First-principles data

At the DFT (LDA) level, a BeMgO$_2$(11$\bar{2}$0) slab (P3m1, No. 156) (7.5 Å thin film) shows an electron affinity of 2.25 eV.
At the DFT (LDA) level, the (010) surface of MgZn3O4 (Cm) (6.5 Å film) shows an electron affinity of 4.25 eV.
According to DFT (PBEsol), a SrCsCl$_3$(110) slab (Cmcm, No. 63) (8.3 Å thin film) has an electron affinity of 2.07 eV.
According to DFT (PBEsol), an α-quartz-type CO$_2$(0001) slab (4.6 Å thin film) has an electron affinity of 3.86 eV.
At the DFT (LDA) level, the (100) surface of Mg3ZnO4 (I4/mmm) (4.3 Å film) shows an electron affinity of 2.68 eV.
At the PBE+D3(BJ) level, an AlGa$_2$As$_2$Sb(100) slab (I$\bar{4}$m2, No. 119) (4.2 Å thin film) shows an electron affinity of 3.93 eV.
At the PBE+D3(BJ) level, a freestanding sheet of W$_3$S$_4$Se$_2$ (Cm, No. 8) (thickness 1 layer) (remark: doubtful) shows an electron affinity of 3.94 eV.
According to DFT (LDA), a Zn$_2$Hg$_3$SeTe$_4$(11$\bar{2}$0) slab (R3m, No. 160) (6.6 Å thin film) has an electron affinity of 4.04 eV.
At the DFT (r2SCAN) level, a CuScTe$_2$(11$\bar{2}$0) slab (P3m1, No. 156) (8.5 Å thin film) shows an electron affinity of 3.88 eV.
According to revPBE+D3(BJ), a freestanding sheet of Zn$_2$PI (R3m, No. 160) (number of layers: 4) (remark: doubtful) has an electron affinity of 2.85 eV.
According to hybrid DFT (HSE06), a freestanding sheet of CrSiTe$_3$ (R$\bar{3}$, No. 148) (thickness 1 layer) has an electron affinity of 4.32 eV.
According to PBE+D3(BJ), a freestanding sheet of In$_8$Se$_5$S$_3$ (Cm, No. 8) (thickness 1 layer) has an electron affinity of 4.35 eV.